With PET-OMat-S (machine-learned potential), we obtain for Li2InScSSe3 (P1, #1) a bulk modulus of 31 GPa.
Calculations on ZrNbSe2Te2 (P3m1, #156) with HSE06 hybrid DFT yield a computed band gap of 0.00 eV.
Calculations on Mg2In2S3Te2 (P-3m1, #164) with PET-OMat-S+D3(BJ) (machine-learned potential) yield a formation energy of -0.84 eV/atom.
With SevenNet-l3i5 (machine-learned potential), we obtain for Mn5Fe2Ni7 intermetallic (P4/mmm, #123) (ε_biax = +2.4% in the (001) plane) a volume of 12.2 Å³/atom.